Within r2SCAN, B_Be-B_Be in wurtzite BeO (charge 0) (remark: such values missed their lab check, which had only other elements) is found to have an initial-state Be 1s core-level binding energy shift relative to the pristine crystal for an atom 2.2 Å from the defect center of 0.37 eV, an initial-state Be 1s core-level binding energy shift relative to the pristine crystal for an atom 2.3 Å from the defect center of 0.44 eV, an initial-state Be 1s core-level binding-energy shift relative to the perfect crystal (single atom 2.7 Å from the defect center, lower value of the 2 inequivalent sites at that distance) of -0.33 eV, an initial-state Be 1s core-level binding energy shift relative to the pristine crystal for an atom 2.7 Å from the defect center (higher value of 2 inequivalent site types at that distance) of -0.26 eV, an initial-state Be 1s core-level binding energy shift relative to the pristine crystal for an atom 2.8 Å from the defect center of 0.19 eV and an initial-state Be 1s core-level binding energy shift relative to the pristine crystal for an atom 2.9 Å from the defect center of 0.41 eV.